First-principles data

| Compound | Case | Theory | Remark | Result |
|---|---|---|---|---|
| In_Hf near the a-HfO2/a-InGa3Zn2O8 interface | site in the amorphous HfO2 film, 5.7 Å off interface 1, CN = 7 (O) | TASK | one site in one model; shallow levels aren't counted | stable charge state at the VBM of amorphous InGa3Zn2O8 1 e; stable charge q with the Fermi energy at the amorphous InGa3Zn2O8 conduction-band edge -1 e |
| O vacancy with added N near the amorphous Al2O3/amorphous InGa3Zn2O8 interface | 0.7 Å from interface 1 on the amorphous Al2O3 side | TASK | one site in one model; shallow levels aren't counted; the passivant doesn't stay bonded at the defect; includes a wider rearrangement of the stack; a more oxidized form may be more stable; a charge that is stable in HSE06 wasn't tried in r2SCAN | stable charge state at the VBM of amorphous InGa3Zn2O8 5 e |